An O atom (bonded to 1 Ga and 2 Zn; 3.62 Å from the defect) at an O vacancy holding two H (charge +2; as one H on metal and a hydroxyl; the missing O was bonded to 2 In and 2 Zn; nearest metals In at 1.9 Å, In at 2.1 Å, Zn at 2.4 Å, Zn at 3.1 Å and Ga at 3.6 Å) in amorphous InGaZnO4 of low density (5.53 g/cm³) was studied in LAK on r2SCAN geometries (remark: such values missed their lab check; a learned potential made the glass; the sign means little, as η is near 1), where its C_Q(¹⁷O) equals -3.64 MHz.